Q: What does PET-OMat-S (machine-learned potential) give for MoVSi in Pnma, No. 62?
A: The lowest ω_opt(Γ) (< 0 if imaginary) is 112.5 cm^-1.